Calculated properties

Q: What does ωB97M-V//r²SCAN+rVV10 give for the reaction Y* + F* + Hacac(g) → Y(acac)* + HF(g) at the added Y atom (originally bonded to 6 F) on YF3(010) with an extra YF3 formula unit (lateral cell area of 1.66 nm²) (remark: not checked against measurements)?
A: The reaction energy for uptake of the ligand is -0.55 eV.

Q: What does PBEsol ΔSCF on r²SCAN+rVV10 geometries give for a C atom (in C2H3O2; bonded to 2 O and C) of reacted acetic acid (split into C2H3O2 (on Si) and H (on N)) on pristine (10-10) facet of β-phase Si3N4 (θ = 0.76 nm⁻²) (remark: its lab check passed, but had no case like this; other products may be lower; less sure, as electrons probably drifted into a level that the hole pulls down)?
A: The C 1s binding energy (referenced to the vacuum level of the adsorbate-free surface, calibrated to one measured line) is 294.89 eV.